Simulation summary

Formula  Symmetry  Method  Lowest optical phonon frequency at Γ (imaginary shown as negative) [cm^-1]
corderoite (Hg<sub>3</sub>S<sub>2</sub>Cl<sub>2</sub>)  -  GGA-PBE  17.89
intermetallic HfNbMo<sub>2</sub>  P2/m  PET-MAD-S 1.6 (machine-learned potential)  111.4